Calculated properties

PBEsol predicts that AgNi2Al (F-43m) (pressure: 12 GPa) has a mean atomic volume of 12 A^3/atom.

GFN1-xTB (tight binding) predicts that GeSi7C8 (P3m1) (-0.75% uniaxial strain along [0001]) has a hole eff. mass (directional harmonic avg.) of 0.891 m_e, a strain energy per atom of 0.848 meV per atom and a uniaxial stress (tension positive) of -3.167 GPa.

LAK predicts that SrSc2SnO6 (R32) has a computed direct band gap of 2.107 eV.

PBEsol predicts that MgCd3S2Se2 (Amm2) has a mean atomic volume of 26 A^3/atom.

LDA+U gives H4MgZnO4 (C2/m) a Voigt–Reuss–Hill shear modulus of 47.36 GPa, an isotropic Young's modulus in the Voigt–Reuss–Hill (VRH) scheme of 117.6 GPa and a Poisson's ratio ν_H in the Hill approximation of 0.242.

PBEsol gives cubic BaTiO3 (-1% axial strain in the [111] direction) a CBM effective mass of 0.56 m_e. As measured, unstrained BaTiO3 (P4mm) has an electron mass of 6.5 m_e.

PBEsol gives Ti2NbVN4 (C2/m) (under biaxial strain of +0.8% in the (100) plane) a density of states within about 0.2 eV of the Fermi energy of 0.483 states/eV per atom, a strain energy per atom of 1.894 meV per atom and an average in-plane normal stress (+ tensile, − compressive) of 4.013 GPa.

PET-OMAD-S+D3(BJ) (machine-learned potential) gives HfZr2TiO8 (Cmm2) (-4.5% equibiaxial strain in (001), other strain components zero) a strain energy per atom of 77.14 meV per atom and an average in-plane normal stress (+ tensile, − compressive) of -25.82 GPa.